Simulation summary

Compound; Symmetry; System; Functional; Volume [A^3/atom]
carbon diselenide; Cmce; at 6 GPa; SCAN+rVV10; 21
YScInN3 (yttrium scandium indium nitride); P3m1; under biaxial strain of -3% in the (0001) plane; PET-OMAD-S (machine-learned potential); 12
Ca2CdTeO6; Fm-3m; -; DFT-HSE06; 13
perovskite strontium ferrate(IV); -; -; DFT-HSE06; 11
Al4NPAs2; P-42m; -2% biaxial strain in the (001) plane; GFN1-xTB (tight binding); 19
BaLa2HfO6; R3; -; r2SCAN+D3(BJ); 17
Cd2HgSSe2; P3m1; -; SevenNet-0 (machine-learned potential); 29
CaSn5Te6 (calcium tin telluride); C2/m; -; DFT-PBEsol; 31